Computed values

| crystal | space group | functional | volume [Å^3/atom] |
|---|---|---|---|
| Al5AsSb4 | Imm2 | PET-OMAD-S+D3(BJ) (machine-learned potential) | 26.9 |